DFT results

Compound & Symmetry & Method & HSE06 Rashba coefficient αR at the CBM [eV Å] & Fraction of the CBM spin texture along a single axis (HSE06) [%] & Overall proportion of CBM spin polarization along one axis from HSE06 [%] & Valence-band-edge valley splitting calculated with HSE06 [meV] & Difference between the minimum direct gap and the fundamental gap (HSE06+SOC) [eV] \\
\hline
AuGaTe2 & I-42d & HSE06 with spin-orbit coupling & 1.69 & 50 & 50 & 0.000 & 0.00 \\